{"formula": "Cs3MnH5", "sg": "I4/mcm", "xc": "r²SCAN", "G [GPa]": 8, "modulus of elasticity [GPa]": 21}
{"formula": "GeSi2", "sg": "P42/ncm, #138", "xc": "r²SCAN", "G [GPa]": 55, "modulus of elasticity [GPa]": 136}
{"formula": "K2PrSbS4", "sg": "P21, #4", "xc": "r2SCAN+rVV10", "G [GPa]": 21, "modulus of elasticity [GPa]": 52}
{"formula": "Mg2MnTi3O8", "sg": "P213", "xc": "r²SCAN", "G [GPa]": 69, "modulus of elasticity [GPa]": 183}
{"formula": "Be3SiAs2Se2", "sg": "Pmc21, #26", "xc": "r2SCAN+rVV10", "G [GPa]": 59, "modulus of elasticity [GPa]": 143}
{"formula": "CaNiO3", "sg": "Cmcm, #63", "xc": "r²SCAN", "G [GPa]": 107, "modulus of elasticity [GPa]": 267}
{"formula": "CsKI2", "sg": "P4/mmm, #123", "xc": "r²SCAN", "G [GPa]": 5, "modulus of elasticity [GPa]": 13}
{"formula": "TlGaO2", "sg": "P212121, #19", "xc": "r2SCAN+rVV10", "G [GPa]": 26.4, "modulus of elasticity [GPa]": 70.8}
{"formula": "Mn5Ni2Bi4", "sg": "F-43m, #216", "xc": "r²SCAN", "G [GPa]": 37, "modulus of elasticity [GPa]": 92}
{"formula": "Zr2TiS3Cl3", "sg": "P2/c", "xc": "r2SCAN+rVV10", "G [GPa]": 27, "modulus of elasticity [GPa]": 65}
{"formula": "Lu5Pb3Ge", "sg": "C2/m, #12", "xc": "r²SCAN", "G [GPa]": 35, "modulus of elasticity [GPa]": 90}
{"formula": "Sn3SbAs2", "sg": "I4/mmm, #139", "xc": "r2SCAN+rVV10", "G [GPa]": 38, "modulus of elasticity [GPa]": 96}
{"formula": "Ni3InGa2", "sg": "P212121, #19", "xc": "PBEsol", "G [GPa]": 48, "modulus of elasticity [GPa]": 130}
{"formula": "CaCd3O4", "sg": "Pm-3m, #221", "xc": "r2SCAN+rVV10", "G [GPa]": 64, "modulus of elasticity [GPa]": 167}
{"formula": "YBiCl6", "sg": "R3, #146", "xc": "r²SCAN", "G [GPa]": 4, "modulus of elasticity [GPa]": 10}
{"formula": "Sn2Ge", "sg": "I41/amd, #141", "xc": "r²SCAN", "G [GPa]": 31, "modulus of elasticity [GPa]": 77}